Q: What does r2SCAN give for CoFe3Pt4 [C2/m, No. 12]?
A: The net spin moment is 1.61 Bohr magnetons per atom.

Task: estimate the HSE06 result for AsMnNaO4 [I-4, No. 82] (parallel spin alignment).
Answer: net spin moment 0.71 Bohr magnetons per atom

Task: estimate the PBEsol result for C5CrNbSi3 [P3m1, No. 156].
Answer: net spin moment 0.14 Bohr magnetons per atom

Task: estimate the PBEsol result for AgFeSnSe4 [Imma] (+2% biaxial strain in the (001) plane).
Answer: net spin moment 0.14 Bohr magnetons per atom